Simulation summary

formula & space group & system & theory & result \\
\hline
SnSi2 & C2/m & - & DFT (PBE) & DOS near EF (about ±0.4 eV) 0.140 states/eV per atom \\
Al1 Cu1 & P6_3/mmc, hexagonal & Au_Cu center, 25% Au-doped & DFT (PBE) & DOS near EF (about ±0.4 eV) 0.278 states/eV per atom \\
Cd2 S1 Te1 & P4/mmm, tetragonal & - & DFT (PBEsol) & DOS near EF (about ±0.4 eV) 0.230 states/eV per atom; excess enthalpy over a mechanical mixture of Fm-3m CdTe and Fm-3m CdS 93.06 meV/atom \\
Hf1 Si4 Ti1 Zr2 & Pm, monoclinic & v_Hf⁰ center, periodic cell with 32 atoms & r2SCAN+SOC & DOS near EF (about ±0.4 eV) 0.393 states/eV per atom \\